Simulation summary

rutile TiO2 with 1 Bi for Ti and 1 F for O in 8 formula units, lowest arrangement found, stress-free, space group Cm, the ideal rutile cell's axes a ≤ b by PBEsol on r²SCAN+rVV10 geometries (remark: not checked against measurements) => average Born effective charge of O along the a axis -2.80 e, mean oxygen dynamical effective charge along the b axis -2.80 e, average Born effective charge of O along the c axis -3.39 e, average Born effective charge of F along the a axis -1.53 e, mean fluorine dynamical effective charge along the b axis -1.53 e, average Born effective charge of F along the c axis -2.09 e
Ba-doped, O-deficient anatase TiO<sub>2</sub> (1 Ba_Ti + 1 V_O in 8 f.u.), lowest arrangement found, stress-free, space group Cm, the ideal anatase cell's axes a ≤ b by PBEsol on r²SCAN+rVV10 geometries (remark: not checked against measurements; the anatase cell is probably only metastable; the anatase cell is partly reconstructed; functionals give different space groups) => average Born effective charge of O along the a axis -3.11 e, mean oxygen dynamical effective charge along the b axis -2.61 e, average Born effective charge of O along the c axis -2.67 e
Al-doped rutile TiO<sub>2</sub> with 2 Al replacing Ti and 1 O vacancy per 8 formula units, lowest arrangement found, (110) film at -2% biaxial strain, space group Cm, the ideal rutile cell's axes a ≤ b by PBEsol on r²SCAN+rVV10 geometries (remark: not checked against measurements) => average Born effective charge of O along the a axis -2.48 e, mean oxygen dynamical effective charge along the b axis -2.48 e, average Born effective charge of O along the c axis -2.97 e
TiO<sub>2</sub>:Zr (rutile, 3 Zr_Ti in 8 f.u.), one quasi-random cell, stress-free, space group Cm, the ideal rutile cell's axes a ≤ b by PBEsol on r²SCAN+rVV10 geometries (remark: not checked against measurements) => average Born effective charge of O along the a axis -2.89 e, mean oxygen dynamical effective charge along the b axis -2.86 e, average Born effective charge of O along the c axis -3.51 e
TiO<sub>2</sub>:Hf (rutile, 1 Hf_Ti in 8 f.u.), (110) film clamped to the lattice of RuO2, space group Cm, the ideal rutile cell's axes a ≤ b by PBEsol on r²SCAN+rVV10 geometries (remark: not checked against measurements; for one orientation of the dopants; its symmetry isn't settled) => average Born effective charge of O along the a axis -3.15 e, mean oxygen dynamical effective charge along the b axis -3.15 e, average Born effective charge of O along the c axis -3.61 e
rutile TiO2 with 1 Be for Ti and 1 O vacancy in 8 formula units, lowest arrangement found, stress-free, space group P1, the ideal rutile cell's axes a ≤ b by PBEsol on r²SCAN+rVV10 geometries (remark: not checked against measurements) => average Born effective charge of O along the a axis -2.67 e, mean oxygen dynamical effective charge along the b axis -2.62 e, average Born effective charge of O along the c axis -3.11 e
layered Ruddlesden-Popper perovskite Ca<sub>3</sub>Ti<sub>2</sub>O<sub>7</sub>, stress-free, space group Cmc21, the ideal Ruddlesden-Popper cell's axes a ≤ b by PBEsol on r²SCAN+rVV10 geometries (remark: not checked against measurements) => average Born effective charge of O along the a axis -2.94 e, mean oxygen dynamical effective charge along the b axis -2.94 e, average Born effective charge of O along the c axis -2.77 e
SrSnO<sub>3</sub> perovskite, (001) film at +3% biaxial strain, space group Pnma, pseudocubic axes a ≤ b by PBEsol on r²SCAN+rVV10 geometries (remark: not checked against measurements) => average Born effective charge of O along the a axis -2.31 e, mean oxygen dynamical effective charge along the b axis -2.31 e, average Born effective charge of O along the c axis -2.22 e
superlattice of alternating (110) layers of rock-salt MgO and BeO, 5 and 1 cation planes in turn, stress-free, space group Pm, pseudocubic axes a ≤ b by PBEsol on r²SCAN+rVV10 geometries (remark: not checked against measurements) => average Born effective charge of O along the a axis -1.95 e, mean oxygen dynamical effective charge along the b axis -1.95 e, average Born effective charge of O along the c axis -1.94 e
(Ga, Ta) co-doped SrHfO<sub>3</sub> perovskite (1 Ga and 1 Ta on Hf sites per 8 f.u.), lowest arrangement found, stress-free, space group P-1, pseudocubic axes a ≤ b ≤ c by PBEsol on r²SCAN+rVV10 geometries (remark: not checked against measurements) => average Born effective charge of O along the a axis -2.72 e, mean oxygen dynamical effective charge along the b axis -2.73 e, average Born effective charge of O along the c axis -2.71 e
anatase-phase TiO<sub>2</sub> in which hafnium replaces 6 of the titanium atoms in 8 formula units, one quasi-random cell, stress-free, space group C2/m, the ideal anatase cell's axes a ≤ b by PBEsol on r²SCAN+rVV10 geometries (remark: not checked against measurements) => average Born effective charge of O along the a axis -2.78 e, mean oxygen dynamical effective charge along the b axis -2.77 e, average Born effective charge of O along the c axis -2.54 e
rutile cell of 8 TiO<sub>2</sub> formula units with 1 Ti replaced with Dy and 1 H inserted interstitially, lowest arrangement found, stress-free, space group P1, the ideal rutile cell's axes a ≤ b by PBEsol on r²SCAN+rVV10 geometries (remark: not checked against measurements) => average Born effective charge of O along the a axis -2.77 e, mean oxygen dynamical effective charge along the b axis -2.80 e, average Born effective charge of O along the c axis -3.27 e, average Born effective charge of H along the a axis 0.86 e, mean hydrogen dynamical effective charge along the b axis 0.45 e, average Born effective charge of H along the c axis 0.36 e
B1 MgO with 2 substitutional Be on the Mg sublattice per 16-formula-unit supercell, one quasi-random cell, (001) film at 0% biaxial strain, space group Cm, pseudocubic axes a ≤ b by PBEsol on r²SCAN+rVV10 geometries (remark: not checked against measurements) => average Born effective charge of O along the a axis -1.96 e, mean oxygen dynamical effective charge along the b axis -1.97 e, average Born effective charge of O along the c axis -1.96 e
anatase-phase TiO<sub>2</sub> with 2 Ca substituted for Ti and 2 O atoms removed in a cell of 8 formula units, lowest arrangement found, stress-free, space group P-1, the ideal anatase cell's axes a ≤ b by PBEsol on r²SCAN+rVV10 geometries (remark: not checked against measurements; the anatase cell is probably only metastable; the anatase cell is partly reconstructed) => average Born effective charge of O along the a axis -2.44 e, mean oxygen dynamical effective charge along the b axis -2.24 e, average Born effective charge of O along the c axis -2.54 e
anatase-phase TiO<sub>2</sub> with 2 Pb substituted for Ti and 2 O atoms removed in a cell of 8 formula units, lowest arrangement found, stress-free, space group P-1, the ideal anatase cell's axes a ≤ b by GGA-PBEsol (remark: not checked against measurements; the anatase cell is probably only metastable) => average Born effective charge of O along the a axis -2.73 e, mean oxygen dynamical effective charge along the b axis -2.47 e, average Born effective charge of O along the c axis -2.86 e
TiO<sub>2</sub>:Sn (rutile, 1 Sn_Ti in 8 f.u.), (001) film at +2% biaxial strain, space group P1, the ideal rutile cell's axes a ≤ b by PBEsol on r²SCAN+rVV10 geometries (remark: not checked against measurements) => average Born effective charge of O along the a axis -2.76 e, mean oxygen dynamical effective charge along the b axis -2.77 e, average Born effective charge of O along the c axis -3.53 e
perovskite CdHfO3, stress-free, space group R3c, pseudocubic axes a ≤ b ≤ c by PBEsol on r²SCAN+rVV10 geometries (remark: not checked against measurements) => average Born effective charge of O along the a axis -2.71 e, mean oxygen dynamical effective charge along the b axis -2.71 e, average Born effective charge of O along the c axis -2.71 e
rutile cell of 8 TiO<sub>2</sub> formula units with 1 Ti replaced with La and 1 H inserted interstitially, lowest arrangement found, stress-free, space group P1, the ideal rutile cell's axes a ≤ b by PBEsol on r²SCAN+rVV10 geometries (remark: not checked against measurements; the rutile cell is partly reconstructed) => average Born effective charge of O along the a axis -2.52 e, mean oxygen dynamical effective charge along the b axis -2.61 e, average Born effective charge of O along the c axis -3.13 e, average Born effective charge of H along the a axis 0.51 e, mean hydrogen dynamical effective charge along the b axis 0.45 e, average Born effective charge of H along the c axis 0.35 e
rutile TiO2 with 1 V for Ti and 1 N for O in 8 formula units, lowest arrangement found, stress-free, space group Cm, the ideal rutile cell's axes a ≤ b by PBEsol on r²SCAN+rVV10 geometries (remark: not checked against measurements) => average Born effective charge of O along the a axis -3.06 e, mean oxygen dynamical effective charge along the b axis -3.06 e, average Born effective charge of O along the c axis -3.69 e, average Born effective charge of N along the a axis -2.39 e, mean nitrogen dynamical effective charge along the b axis -2.39 e, average Born effective charge of N along the c axis -3.53 e
layered Ruddlesden-Popper perovskite Ba<sub>2</sub>TiO<sub>4</sub>, (001) film at -2% biaxial strain, space group I4/mmm, the ideal Ruddlesden-Popper cell's axes a ≤ b by PBEsol on r²SCAN+rVV10 geometries (remark: not checked against measurements) => average Born effective charge of O along the a axis -3.12 e, mean oxygen dynamical effective charge along the b axis -3.12 e, average Born effective charge of O along the c axis -2.60 e
anatase-phase TiO<sub>2</sub> in which tellurium replaces 1 of the titanium atoms in 8 formula units, stress-free, space group Cm, the ideal anatase cell's axes a ≤ b by PBEsol on r²SCAN+rVV10 geometries (remark: not checked against measurements) => average Born effective charge of O along the a axis -3.24 e, mean oxygen dynamical effective charge along the b axis -3.11 e, average Born effective charge of O along the c axis -2.84 e
anatase TiO2 with 1 Sr for Ti and 1 O vacancy in 8 formula units, lowest arrangement found, stress-free, space group P1, the ideal anatase cell's axes a ≤ b by PBEsol on r²SCAN+rVV10 geometries (remark: not checked against measurements; the anatase cell is probably only metastable; the anatase cell is partly reconstructed) => average Born effective charge of O along the a axis -2.82 e, mean oxygen dynamical effective charge along the b axis -2.47 e, average Born effective charge of O along the c axis -2.73 e
TiO<sub>2</sub>:Sn (rutile, 1 Sn_Ti in 8 f.u.), (101) film clamped to the lattice of MoO2, space group P1, the ideal rutile cell's axes by PBEsol on r²SCAN+rVV10 geometries (remark: not checked against measurements; for one orientation of the dopants) => average Born effective charge of O along the a axis -2.58 e, mean oxygen dynamical effective charge along the b axis -2.71 e, average Born effective charge of O along the c axis -3.49 e
(Zn, Ta) co-doped SrTiO<sub>3</sub> perovskite (1 Zn and 2 Ta on Ti sites per 4 f.u.), lowest arrangement found, stress-free, space group P1, pseudocubic axes a ≤ b ≤ c by PBEsol on r²SCAN+rVV10 geometries (remark: not checked against measurements) => average Born effective charge of O along the a axis -2.84 e, mean oxygen dynamical effective charge along the b axis -2.82 e, average Born effective charge of O along the c axis -2.87 e